First-principles data

When F on O's site next to Mg on Ti's site in tetragonal SrTiO3 [I4/mcm] (charge 0, spin 1/2, on the O site with 4 Sr and 2 Ti at a mean 2.49 Å, about C1 symmetry, nucleus: F with 1 Mg at 2.02 Å, 1 Ti at 2.13 Å and 2 Sr at 2.63 Å, part of the defect, 2.84 Å from the atom with the most spin) is calculated with r2SCAN on HSE06 geometries (remark: this charge is never the stable one; some of the distortion may be the host's own; in a test radical the isotropic part was over 25% off the all-electron value), the ¹⁹F isotropic hyperfine interaction A_iso is -7.50 MHz and the ¹⁹F dipolar hyperfine coupling T (A∥ = A_iso + 2T) is 1.13 MHz.

We ran DD-PBE0 on HSE06 geometries on F incorporated on the O sublattice neighboring F incorporated on the O sublattice in zircon-type ZrSiO₄ (charge +1, spin 1/2, about C2 symmetry, nucleus: F with 1 Si at 1.66 Å and 2 Zr at 2.32 to 2.51 Å, part of the defect, 2.32 Å from the atom with the most spin, mean of 2 alike) (remark: this charge is never the stable one) and found that its ¹⁹F isotropic hyperfine interaction A_iso is 13.9 MHz, its ¹⁹F dipolar hyperfine coupling T (A∥ = A_iso + 2T) is 13.8 MHz and its Voronoi spin population of the atom is 0.039 electrons.

When F on O's site next to La on Hf's site in HfO2 [Pca21] (charge +1, spin 1/2, on the O site with 3 Hf at a mean 2.10 Å, about C1 symmetry, nucleus: F with 2 Hf at 2.11 to 2.18 Å and 1 La at 2.46 Å, part of the defect, 3.41 Å from the atom with the most spin) is calculated with HSE06 (remark: a lower, rearranged state exists; the electron may be partly the host's own; in a test radical the isotropic part was over 25% off the all-electron value), the ¹⁹F isotropic hyperfine interaction A_iso is 0.37 MHz and the ¹⁹F dipolar hyperfine coupling T (A∥ = A_iso + 2T) is 1.33 MHz.

We ran PBEsol on HSE06 geometries on Mg incorporated on the Si sublattice neighboring a F interstitial defect in 4H-SiC (4H polytype, charge 0, spin 1/2, on the quasi-cubic site of Si, about Cs symmetry, nucleus: F with 1 C at 1.44 Å and 1 Mg at 1.79 Å, part of the defect, 2.38 Å from the atom with the most spin) (remark: in a test radical the isotropic part was over 25% off the all-electron value) and found that its ¹⁹F isotropic hyperfine interaction A_iso is 127 MHz and its ¹⁹F dipolar hyperfine coupling T (A∥ = A_iso + 2T) is 26.5 MHz.

When C incorporated on the O sublattice neighboring F incorporated on the O sublattice in bixbyite In₂O₃ [Ia3̄, No. 206] (charge 0, spin 1/2, about C1 symmetry, nucleus: F with 2 In at 2.16 to 2.19 Å, part of the defect, 3.0 Å from the atom with the most spin) is calculated with HSE06 (remark: this charge is never the stable one; in a test radical the isotropic part was over 25% off the all-electron value), the ¹⁹F isotropic hyperfine interaction A_iso is 5.44 MHz and the ¹⁹F dipolar hyperfine coupling T (A∥ = A_iso + 2T) is 9.73 MHz.

We ran r2SCAN on HSE06 geometries on Ge incorporated on the Zr sublattice neighboring a F interstitial defect in monoclinic ZrO₂ [P2₁/c, No. 14] (charge 0, spin 1/2, about C1 symmetry, nucleus: F with 3 Zr at 2.15 to 2.64 Å and 3 O at 2.40 to 2.46 Å, part of the defect, 2.4 Å from the atom with the most spin) (remark: a lower, rearranged state exists; in a test radical the isotropic part was over 25% off the all-electron value) and found that its ¹⁹F isotropic hyperfine interaction A_iso is -7.20 MHz and its ¹⁹F dipolar hyperfine coupling T (A∥ = A_iso + 2T) is -2.95 MHz.